* CsY2TlSe4 (space group P-6m2): optB88-vdW E_form -1.67 eV per atom
* Ta3AlB8 (space group P6/mmm): HSE06 E_form -0.55 eV per atom